Simulation summary

[r2SCAN+rVV10//rev-vdW-DF2] MoO3/Mo(111) (remark: the same calculation in rev-vdW-DF2 missed its lab check on binding energies): harmonic free energy of adsorption at 10 Pa (200 °C) = -6.93 eV, harmonic free energy of adsorption at 10 Pa (300 °C) = -6.64 eV, harmonic free energy of adsorption at 10 Pa (400 °C) = -6.36 eV